DFT results

α-AlF3 (01-12) surface with one additional AlF3 unit on it, reaction Al* + 3 F* + PMe3(g) → AlF3(PMe3)(g) at the added Al atom (originally bonded to 5 F), simulation cell with a 1.92 nm² cross-section parallel to the surface by HSE06-D3(BJ)//r2SCAN+rVV10 (remark: not checked against measurements) -> overall reaction energy per removed atom 1.52 eV
amorphous HfF4, reaction Hf* + 4 F* + Ga(NMe2)3(g) → Hf vacancy + HfF3(NMe2)(g) + GaF(NMe2)2(g) at a top Hf atom (originally bonded to 6 F), simulation cell with a 1.39 nm² cross-section parallel to the surface by r2SCAN+rVV10 (remark: this method missed its lab check on which materials etch; one site of one small amorphous model) -> overall reaction energy per removed atom 3.36 eV
non-crystalline HfO2 with 6.7 F atoms per square nanometre, reaction Hf* + 4 F* + Al(CH3)3(g) → Hf vacancy + HfF3(CH3)(g) + AlF(CH3)2(g) at a top Hf atom (originally bonded to 5 F and 1 O), simulation cell with a 1.19 nm² cross-section parallel to the surface by r2SCAN+rVV10 (remark: this method missed its lab check on which materials etch; one patch of a glass that a learned potential made; the surface is metastable, as it has a lower form) -> overall reaction energy per removed atom 4.42 eV
non-crystalline Al2O3 with 7.2 F atoms per square nanometre, reaction Al* + 3 F* + 3 HCl(g) → Al vacancy + AlCl3(g) + 3 HF(g) at a top Al atom (originally bonded to 2 O and 2 F), simulation cell with a 1.11 nm² cross-section parallel to the surface by RPBE//r2SCAN+rVV10 (remark: r2SCAN+rVV10 missed its lab check on which materials etch; one patch of a glass that a learned potential made; the surface is metastable, as it has a lower form) -> overall reaction energy per removed atom 2.37 eV